Ru₂Ir₉Co (space group #123), -0.5% biaxial strain in the (100) plane
functional: SevenNet-l3i5 (machine-learned potential)
energy relative to the unstrained structure: 0.750 meV per atom
mean in-plane stress (negative in compression): -1.758 GPa

Ta₈Co₂AlGa (space group #89), -3% biaxial strain in the (001) plane
functional: HISS
DOS within ~0.4 eV of EF: 0.518 states/eV per atom
energy relative to the unstrained structure: 45.99 meV per atom
mean in-plane stress (negative in compression): -15.75 GPa

AuSbAs (space group #198)
functional: PET-OMAD-S (machine-learned potential)
bulk modulus K: 89 GPa

V₂CrMn₃ (space group #166)
functional: r²SCAN
E_form: 0.19 eV/atom

PbSnGePAs (space group P1)
functional: LDA
Debye characteristic temperature from elastic data: 157.4 K

MgCdCoAs₂O₈ (space group #1), +0.8% biaxial strain in the (001) plane
functional: HSE
net magnetization: 0.23 Bohr magnetons per atom

monoclinic SrBiO₃
functional: HSE
calculated min. direct gap: 2.056 eV
median ħω of optical transitions: 5.665 eV

Be₂F₃I (space group #8), +1.5% uniaxial strain along [010]
functional: r2SCAN+D3(BJ)
energy relative to the unstrained structure: 1.259 meV per atom
uniaxial tensile stress (negative in compression): 1.638 GPa

RuGaCl₆ (space group #148), -1.5% biaxial strain in the (0001) plane
functional: GGA-PBEsol
net magnetization: 0.12 Bohr magnetons per atom

Mg₂TeCl₂ (space group #164)
functional: rev-vdW-DF2
calculated band gap Eg: 1.28 eV

ZrNi5Ag2 (space group I4/mmm)
functional: GGA-PBEsol
E_form: -0.10 eV/atom

Mn₂Sn (space group #189), no spin
functional: MGGAC
DOS within ~0.2 eV of EF: 1.358 states/eV per atom